| crystal | symmetry | case | method | remark | result |
|---|---|---|---|---|---|
| Cu2O | Pn-3m | Ru on Cu's site, in the growth that favours it most, with chemical potentials relative to the elements of -0.45 eV for Ru and 0 eV for Cu | r²SCAN with HSE06 band edges | the defect may not keep this charge in a larger cell; not checked against measurements | formation energy with Fermi level at valence band top (charge +2) 1.89 eV |
| 2H-WS2 | P63/mmc, hexagonal | Cu replacing W (CuW), best-case growth conditions for incorporation, μ_Cu = -0.49 eV and μ_W = -2.59 eV with the elemental standard states as zero | r²SCAN+rVV10 with HSE06 band edges | an unsure finite-size correction; not checked against measurements | formation energy with Fermi level at valence band top (charge -4) 9.25 eV |
| A-type La2O3 | - | Rh replacing La (RhLa), chemical potentials referenced to the elemental phases | HSE06 | a hybrid suits this metal reservoir poorly; not checked against measurements | formation energy with Fermi level at valence band top (charge -2) 13.23 eV; formation energy with Fermi level at valence band top (charge -4) 21.54 eV |
| 4H-SiC | - | Au replacing C (AuC), Wyckoff site 2b, CN = 4 (Si), d_avg = 1.88 Å, elemental reservoirs | HSE06 | not checked against measurements | formation energy with Fermi level at valence band top (charge -1) 10.47 eV |
| Si2ON2 | Cmc21 | Sc on Si's site, in the growth that favours it most, with chemical potentials relative to the elements of -3.87 eV for Sc and -1.6 eV for Si | r²SCAN with HSE06 band edges + a polaron self-interaction correction | not converged with the cell's size; not checked against measurements | formation energy with Fermi level at valence band top (charge 0) 4.31 eV |
| zircon-type ZrSiO4 | - | Li interstitial (Li_i), growth conditions chosen to minimise the dopant's formation energy, Li chemical potential -1.23 eV referenced to the element | r²SCAN with HSE06 band edges + a polaron self-interaction correction | a lower state may be missing; not checked against measurements | formation energy with Fermi level at valence band top (charge 0) 1.95 eV |
| rutile GeO2 | P42/mnm | Ti on Ge's site, in the growth that favours it most, with chemical potentials relative to the elements of -4.55 eV for Ti and 0 eV for Ge | r²SCAN with HSE06 band edges | not checked against measurements | formation energy with Fermi level at valence band top (charge 0) 0.39 eV; formation energy with Fermi level at valence band top (charge -1) 4.38 eV; formation energy with Fermi level in mid gap 0.39 eV |
| bixbyite In2O3 | - | B replacing O (BO), best-case growth conditions for incorporation, μ_B = -2.19 eV and μ_O = -3.07 eV with the elemental standard states as zero | r²SCAN with HSE06 band edges + a hydrogenic model with r²SCAN's band mass | not checked against measurements | formation energy with Fermi level at valence band top (charge +2) -2.76 eV; formation energy with Fermi level at valence band top (charge +1) -0.26 eV; formation energy with Fermi level at valence band top (charge 0) 2.32 eV |
| GaAl7N8 | Cm, monoclinic | Cd replacing Ga (CdGa), ordered phase of the alloy, optimal growth conditions for incorporation, chemical potentials of 0 eV (Cd) and -0.27 eV (Ga) relative to their elemental references | r²SCAN with HSE06 band edges + a polaron self-interaction correction | not converged with the cell's size; not checked against measurements | formation energy with Fermi level at valence band top (charge 0) 4.19 eV |
| α-SnO | P4/nmm, tetragonal | Zn interstitial (Zn_i), growth conditions chosen to minimise the dopant's formation energy, Zn chemical potential -0.41 eV referenced to the element | r²SCAN+rVV10 with HSE06 band edges | an unsure finite-size correction; a lower state may be missing; not checked against measurements | formation energy with Fermi level at valence band top (charge +2) 2.46 eV; formation energy with Fermi level in mid gap 2.73 eV |
| alpha-Al2O3 | R-3c, rhombohedral | As replacing O (AsO), chemical potentials referenced to the elemental phases | HSE06 | an unsure finite-size correction; not checked against measurements | formation energy with Fermi level at valence band top (charge +5) -3.70 eV |
| Pb2ZrTiO6 | R3m, rhombohedral | C replacing O (CO), Wyckoff site 9b, coordinated by 1 Zr, 1 Ti and 1 Pb at an average distance of 2.19 Å, growth conditions most favorable for this defect, Δμ_C = -0.09 eV and Δμ_O = -2.49 eV relative to the elemental phases | r²SCAN with HSE06 band edges | not checked against measurements | formation energy with Fermi level at valence band top (charge +5) -5.73 eV; formation energy with Fermi level at valence band top (charge +4) -4.21 eV; formation energy with Fermi level at valence band top (charge +3) -1.14 eV; formation energy with Fermi level at valence band top (charge +2) 1.04 eV; formation energy with Fermi level at valence band top (charge +1) 3.13 eV; formation energy with Fermi level at valence band top (charge 0) 5.34 eV |
| alpha-Si3N4 | P31c, trigonal | Pb replacing Si (PbSi), 6c site, 4 N neighbors, mean distance 1.74 Å, chemical potentials giving the lowest formation energy: Δμ(Pb) = 0 eV, Δμ(Si) = -1.6 eV (elemental references) | r²SCAN with HSE06 band edges | not converged with the cell's size; not checked against measurements | formation energy with Fermi level at valence band top (charge 0) 5.47 eV; formation energy with Fermi level at valence band top (charge -1) 9.28 eV; formation energy with Fermi level at valence band top (charge -2) 12.10 eV; formation energy with Fermi level in mid gap 5.47 eV |
| Ta3N5 | Cmcm, orthorhombic | Cl replacing N (ClN), occupying 8f with 3 Ta neighbours averaging 2.01 Å, Cl at -1.58 eV and N at -1.02 eV relative to the elemental phases | r²SCAN with HSE06 band edges | not converged with the cell's size; not checked against measurements | formation energy with Fermi level at valence band top (charge +2) -2.08 eV; formation energy with Fermi level in mid gap 0.19 eV |
| monoclinic HfO2 | P21/c, monoclinic | Se replacing O (SeO), Wyckoff 4e, first shell of 3 Hf + 1 O, mean neighbour distance 2.19 Å, at the chemical-potential limit most favourable to the defect (Se: 0 eV, O: -3.38 eV, zero = pure element) | r²SCAN with HSE06 band edges | not checked against measurements | formation energy with Fermi level at valence band top (charge +3) -2.28 eV; formation energy with Fermi level at valence band top (charge +2) -1.01 eV; formation energy with Fermi level at valence band top (charge +1) 1.38 eV; formation energy with Fermi level at valence band top (charge 0) 3.36 eV; formation energy with Fermi level at valence band top (charge -1) 9.06 eV; formation energy with Fermi level at valence band top (charge -2) 14.41 eV |
| zinc blende GaP | F-43m, cubic | Al interstitial (Al_i), chemical potentials referenced to the elemental phases | HSE06 | a lower state may be missing; not checked against measurements | formation energy with Fermi level at valence band top (charge +3) 0.63 eV; formation energy with Fermi level at valence band top (charge -1) 6.25 eV |
| greenockite (CdS) | - | Si replacing Cd (SiCd), best-case growth conditions for incorporation, μ_Si = 0 eV and μ_Cd = -0.29 eV with the elemental standard states as zero | r²SCAN+rVV10 with HSE06 band edges + a hydrogenic model with r²SCAN's band mass | not checked against measurements | formation energy with Fermi level at valence band top (charge +1) 0.11 eV; formation energy with Fermi level at valence band top (charge 0) 2.31 eV |
| 2H-WSe2 | P63/mmc, hexagonal | Rh replacing W (RhW), best-case growth conditions for incorporation, μ_Rh = -0.5 eV and μ_W = -0.76 eV with the elemental standard states as zero | r²SCAN+rVV10 with HSE06 band edges | the defect may not keep this charge in a larger cell; not checked against measurements | formation energy with Fermi level at valence band top (charge +3) 2.61 eV; formation energy with Fermi level at valence band top (charge -3) 6.60 eV |
| h-BN | - | Cr replacing B (CrB), best-case growth conditions for incorporation, μ_Cr = -0.85 eV and μ_B = -1.77 eV with the elemental standard states as zero | r²SCAN+rVV10 with HSE06 band edges | not converged with the cell's size; the defect may not keep this charge in a larger cell; an unsure finite-size correction; not checked against measurements | formation energy with Fermi level at valence band top (charge -3) 19.79 eV |
| HfZrO4 | Cmmm | interstitial Na, in the growth that favours it most, with chemical potentials relative to the elements of -0.13 eV for Na | r²SCAN with HSE06 band edges + a polaron self-interaction correction | a lower state may be missing; the host itself is unstable; the chemical potentials are unsure; not checked against measurements | formation energy with Fermi level at valence band top (charge 0) 2.42 eV |
| ZnInGaO4 | R3m, rhombohedral | B replacing O (BO), substitutional 3a site bonded to 3 Ga, mean bond length at the site 1.91 Å, chemical-potential limit that minimises the formation energy, μ_B − μ_B(elemental) = -2.19 eV, μ_O − μ_O(elemental) = -3.07 eV | r²SCAN with HSE06 band edges | a lower state may be missing; not checked against measurements | formation energy with Fermi level at valence band top (charge +3) -3.49 eV; formation energy with Fermi level in mid gap 1.05 eV |
| corundum-type Ga2O3 | - | N replacing O (NO), best-case growth conditions for incorporation, μ_N = -1.03 eV and μ_O = -3.27 eV with the elemental standard states as zero | r²SCAN with HSE06 band edges | an unsure finite-size correction; not checked against measurements | formation energy with Fermi level at valence band top (charge +5) -4.54 eV; formation energy with Fermi level at valence band top (charge +4) -2.99 eV |
| 3R-MoS2 | R3m | P on Mo's site, in the growth that favours it most, with chemical potentials relative to the elements of -0.33 eV for P and -2.66 eV for Mo | r²SCAN+rVV10 with HSE06 band edges | not checked against measurements | formation energy with Fermi level at valence band top (charge +1) 3.13 eV; formation energy with Fermi level at valence band top (charge 0) 3.09 eV; formation energy with Fermi level at valence band top (charge -1) 3.45 eV; formation energy with Fermi level at valence band top (charge -2) 5.06 eV; formation energy with Fermi level in mid gap 2.73 eV |
| α-GeTe | R3m | interstitial Co, in the growth that favours it most, with chemical potentials relative to the elements of -0.57 eV for Co | r²SCAN+rVV10 with HSE06 band edges | a lower state may be missing; not checked against measurements | formation energy with Fermi level at valence band top (charge +2) 1.73 eV; formation energy with Fermi level at valence band top (charge +1) 1.50 eV; formation energy with Fermi level at valence band top (charge 0) 1.96 eV; formation energy with Fermi level at valence band top (charge -1) 2.31 eV; formation energy with Fermi level at valence band top (charge -3) 3.84 eV; formation energy with Fermi level in mid gap 1.86 eV |